{"compound": "hydroxylated (0001) slab of hexagonal La2O3 (OH coverage: 10.0 nm⁻²)", "system": "C atom (in C2H5Al; bonded to 3 H and C) of the adsorbed product of the step O-H* + O-AlEt2* → (O)2AlEt* + C2H6 (earlier: AlEt3 monomer binds at O-H and loses Et as C2H6), coverage 0.83 per nm²", "method": "r2SCAN on r2SCAN+rVV10 geometries", "remark": "one of several forms of this termination; the surface is metastable, as it has a lower form; the product may have lower forms", "net Bader charge of the carbon atom in the ground state [e]": 0.02}
{"compound": "hydroxylated monoclinic HfO2(001) surface (7.6 bridging OH/nm²)", "system": "C atom (bonded to 2 H, O and C) of intact adsorbed EtOH, coverage 0.95 per nm²", "method": "r2SCAN on r2SCAN+rVV10 geometries", "net Bader charge of the carbon atom in the ground state [e]": 0.40, "Bader charge on core-ionised C, counting the hole's positive charge [e]": -0.58, "Bader electrons gained by the adsorbate upon core-hole creation (overestimates the charge transfer)": 0.12}
{"compound": "Si0.5Ge0.5(100)-(2×1), with one H on each dimer atom", "system": "C atom (in C6H18AlN3; bonded to 3 H and N; C-N 1.49 Å; one of 2 alike) of reacted Al(NMe2)3 (inserted into a surface Ge-Si bond), coverage 0.82 per nm²", "method": "r2SCAN on r2SCAN+rVV10 geometries", "remark": "one random arrangement of the alloy; other products may be lower", "net Bader charge of the carbon atom in the ground state [e]": 0.24, "Bader charge on core-ionised C, counting the hole's positive charge [e]": -0.82, "Bader electrons gained by the adsorbate upon core-hole creation (overestimates the charge transfer)": 0.17, "initial-state C 1s CLS range over like atoms (max − min) [eV]": 0.15}
{"compound": "adsorbate-free Co(0001)", "system": "C atom (in CH3Zn; bonded to 3 H and Zn) of reacted ZnMe2 (split into CH3Zn (on Co) and CH3 (on Co)), coverage 1.19 per nm²", "method": "r2SCAN on r2SCAN+rVV10 geometries", "remark": "other products may be lower", "net Bader charge of the carbon atom in the ground state [e]": -0.32}
{"compound": "additional C atom in a-Ru70Ta30", "system": "in one cell, at the most stable site, with nearby atoms Ru 2.07, Ru 2.09, Ru 2.14, Ru 2.19, Ta 2.31, Ta 2.35, Ta 2.43 Å away", "method": "r²SCAN", "remark": "a learned potential made the glass", "partial charge on carbon from Bader analysis [e]": -1.19, "approximate partial atomic volume of carbon [Å3]": 5.9, "largest shift in a host atom's position (one ruthenium atom) [Å]": 0.71}
{"compound": "adsorbate-free Al(111)", "system": "C atom (in C5H7O2; bonded to O and 2 C; one of 2 alike) of the adsorbed product of the step Cu(acac)2 → Cu(acac)* + acac*, coverage 0.91 per nm²", "method": "r2SCAN on r2SCAN+rVV10 geometries", "remark": "the product may have lower forms", "net Bader charge of the carbon atom in the ground state [e]": 0.72, "Bader charge on core-ionised C, counting the hole's positive charge [e]": -0.46, "Bader electrons gained by the adsorbate upon core-hole creation (overestimates the charge transfer)": 1.16}
{"compound": "distorted cubic TaN(100) without adsorbates", "system": "C atom (bonded to 3 H and N; one of 2 alike) of intact adsorbed HNMe2, coverage 0.65 per nm²", "method": "r2SCAN on r2SCAN+rVV10 geometries", "remark": "the thin slab distorts; the surface is metastable, as it has a lower form", "net Bader charge of the carbon atom in the ground state [e]": 0.27, "Bader charge on core-ionised C, counting the hole's positive charge [e]": -0.82, "Bader electrons gained by the adsorbate upon core-hole creation (overestimates the charge transfer)": 0.43, "initial-state C 1s CLS range over like atoms (max − min) [eV]": 0.07}
{"compound": "adsorbate-free Mo(110)", "system": "C atom (bonded to 2 H and 2 C; C-C 1.53 to 1.54 Å) of intact adsorbed BuPO3H2, coverage 0.65 per nm²", "method": "r2SCAN on r2SCAN+rVV10 geometries", "net Bader charge of the carbon atom in the ground state [e]": 0.03, "Bader charge on core-ionised C, counting the hole's positive charge [e]": -1.05, "Bader electrons gained by the adsorbate upon core-hole creation (overestimates the charge transfer)": 0.34}
{"compound": "fluorinated wurtzite ZnO(10-10), with 11.9 F per nm²", "system": "C atom (bonded to 3 F and C; one of 2 alike) of intact adsorbed hexafluoroacetylacetone (enol), coverage 0.75 per nm²", "method": "r2SCAN on r2SCAN+rVV10 geometries", "remark": "the surface is metastable, as it has a lower form; at best metastable, as a reacted form is lower; a bond of the surface opens", "net Bader charge of the carbon atom in the ground state [e]": 1.90, "Bader charge on core-ionised C, counting the hole's positive charge [e]": 0.92, "Bader electrons gained by the adsorbate upon core-hole creation (overestimates the charge transfer)": 0.09, "initial-state C 1s CLS range over like atoms (max − min) [eV]": 0.07}
{"compound": "adsorbate-free Ru(0001)", "system": "C atom (bonded to N and 3 C) of intact adsorbed Ta(NtBu)(NEt2)3, coverage 0.63 per nm²", "method": "r2SCAN on r2SCAN+rVV10 geometries", "net Bader charge of the carbon atom in the ground state [e]": 0.43, "Bader charge on core-ionised C, counting the hole's positive charge [e]": -0.63, "Bader electrons gained by the adsorbate upon core-hole creation (overestimates the charge transfer)": 0.63}
{"compound": "adsorbate-free Cu(110)", "system": "C atom (in C2H5; bonded to 2 H and C, and to 2 Cu of the surface) of the adsorbed product of the step ZnEt2 → ZnEt* + Et*, coverage 0.93 per nm²", "method": "r2SCAN on r2SCAN+rVV10 geometries", "remark": "the product may have lower forms", "net Bader charge of the carbon atom in the ground state [e]": -0.32, "Bader charge on core-ionised C, counting the hole's positive charge [e]": -1.14, "Bader electrons gained by the adsorbate upon core-hole creation (overestimates the charge transfer)": 0.68}
{"compound": "anatase TiO2(001) hydroxylated to 4.7 terminal OH groups/nm²", "system": "C atom (in C7H11NTi; bonded to H, 2 C and Ti; one of 5 alike) of the adsorbed product of the step O-H* + O-Ti(C5H5)(NMe2)2* → (O)2Ti(C5H5)(NMe2)* + HNMe2 (earlier: TiCp(NMe2)3 binds at O-H and loses NMe2 as HNMe2), coverage 0.78 per nm²", "method": "r2SCAN on r2SCAN+rVV10 geometries", "remark": "the real surface's full reconstruction is left out; the product may have lower forms", "net Bader charge of the carbon atom in the ground state [e]": -0.21, "Bader charge on core-ionised C, counting the hole's positive charge [e]": -1.28, "Bader electrons gained by the adsorbate upon core-hole creation (overestimates the charge transfer)": 0.21, "initial-state C 1s CLS range over like atoms (max − min) [eV]": 0.26}
{"compound": "OH-covered β-Ga2O3(010) (terminal hydroxyl density 5.8 nm⁻², bridging hydroxyl density 5.8 nm⁻²)", "system": "C atom (in CHO2; bonded to H and 2 O) of reacted HCOOH (split into CHO2 (on Ga) and H (on O)), coverage 0.73 per nm²", "method": "r2SCAN on r2SCAN+rVV10 geometries", "remark": "other products may be lower", "net Bader charge of the carbon atom in the ground state [e]": 1.68}
{"compound": "non-crystalline InGaZnO4 carrying 6.9 OH per nm² of surface", "system": "C atom (in C2H7GaNO; bonded to 3 H and N; one of 2 alike) of the adsorbed product of the step O-Ga(NMe2)2* + H2O → O-Ga(NMe2)(OH)* + HNMe2 (earlier: Ga(NMe2)3 monomer binds at O-H and loses NMe2 as HNMe2), coverage 0.86 per nm²", "method": "r2SCAN on r2SCAN+rVV10 geometries", "remark": "one small patch, and a learned potential made the glass; the surface is metastable, as it has a lower form; the product may have lower forms", "net Bader charge of the carbon atom in the ground state [e]": 0.30, "Bader charge on core-ionised C, counting the hole's positive charge [e]": -0.80, "Bader electrons gained by the adsorbate upon core-hole creation (overestimates the charge transfer)": 0.16, "initial-state C 1s CLS range over like atoms (max − min) [eV]": 0.09}
{"compound": "additional C atom in a-Ru37Ta37N26", "system": "in one cell, at the most stable site, with nearby atoms Ru 2.08, Ta 2.08, Ru 2.10, Ru 2.11, Ta 2.24, Ta 2.28 Å away", "method": "r²SCAN", "remark": "a learned potential made the glass", "partial charge on carbon from Bader analysis [e]": -1.35, "approximate partial atomic volume of carbon [Å3]": 2.6, "largest shift in a host atom's position (one tantalum atom) [Å]": 0.49}
{"compound": "monoclinic ZrO2(010) sandwiched between TiN(001) electrodes with an excess of 5.5 O atoms/nm²", "system": "added C atom (bonded to 2 O at 1.27 to 1.30 Å and 1 N at 1.32 Å; 1.3 Å outside the electrode's outer plane) at interstitial C (1.3 Å outside the electrode's outer plane) in a stack", "method": "r²SCAN", "remark": "one small model of the interface", "ground-state net Bader charge on the carbon atom [e]": 2.04}